Calculated properties

Formula & Space group & Case & Method & Remark & Result \\
\hline
diamond cubic Si & Fd-3m & In on Si's site next to N on Si's site, charge 0, C3v symmetry, local vibrational mode: the only one, 2-fold degenerate & r2SCAN & - & change in harmonic vibrational frequency on ¹⁵N labelling of the ¹⁴N atom of the defect -13.7 cm^-1 \\
hafnium zirconate & Pc, No. 7 & interstitial H next to Si incorporated on the Hf sublattice, polar orthorhombic phase, Hf and Zr in alternate (001) planes, charge -1, C1 symmetry, local vibrational mode: the 4th highest of 6, a bend or wag of H across its bond to Si & r2SCAN & its lab check passed, but had no case like this & ²⁸Si→³⁰Si isotope shift of the harmonic frequency for the defect's Si atom -5.1 cm^-1; ¹⁶O → ¹⁸O isotope shift of the harmonic frequency for an O atom 1.64 Å from the defect Si atom -18.3 cm^-1 \\
quartz (silicon(IV) oxide) & P3221, No. 154 & interstitial K next to C incorporated on the Si sublattice, charge 0, C1 symmetry, local vibrational mode: the highest of 3, mainly a stretch of O-C & r2SCAN & its lab check passed, but had no case like this & harmonic vibrational frequency shift on substituting ¹³C for the defect's ¹²C -21.1 cm^-1; ¹⁶O → ¹⁸O isotope shift of the harmonic frequency for an O atom 1.32 Å from the defect C atom -31.9 cm^-1 \\
4H-carborundum & - & interstitial H, 4H polytype, charge +1, Cs symmetry, local vibrational mode: the highest of 3, mainly a stretch of C-H & r2SCAN & - & deuterium isotopic shift Δν in the harmonic approximation (D substituted for the defect H) -731.0 cm^-1; harmonic frequency ratio r = ω(H)/ω(D) for deuterium substitution of the defect's hydrogen 1.358; ¹²C→¹³C isotope shift of the harmonic frequency for one C atom 1.11 Å from the defect's H -8.4 cm^-1 \\
C & Fd-3m & interstitial C next to interstitial C, charge +1, C2h symmetry, local vibrational mode: the 3rd highest of 5 found about its light atoms, shared by the defect's C and C & r2SCAN & the defect has a further local mode, which wasn't calculated & harmonic isotopic shift Δν of the doubly labelled ¹³C₂ defect relative to the ¹²C₂ defect -49.1 cm^-1 \\
ferroelectric orthorhombic hafnium(IV) oxide & - & interstitial H next to F incorporated on the O sublattice, charge 0, at a 3-fold site of O, C1 symmetry, local vibrational mode: the 3rd highest of 3 & r2SCAN & - & deuterium isotopic shift Δν in the harmonic approximation (D substituted for the defect H) -261.9 cm^-1; harmonic frequency ratio r = ω(H)/ω(D) for deuterium substitution of the defect's hydrogen 1.318 \\
monoclinic zirconium(IV) oxide & - & interstitial H next to Si incorporated on the Zr sublattice, charge +1, C1 symmetry, local vibrational mode: the 6th highest of 6, a bend or wag of H across its bond to O & r2SCAN & may lie within the host's longitudinal optical band & ¹⁶O → ¹⁸O isotope shift of the harmonic frequency for an O atom 0.99 Å from the defect H atom -4.7 cm^-1 \\
InGaZnO4 & P2/m & interstitial H next to interstitial O, Ga and Zn ordered in rows, charge -1, C1 but nearly Cs symmetry, local vibrational mode: the 3rd highest of 4 found about its light atoms & r2SCAN & its lab check passed, but had no case like this; the defect has a further local mode, which wasn't calculated & harmonic ¹⁶O → ¹⁸O isotope shift for the defect O atom -6.7 cm^-1 \\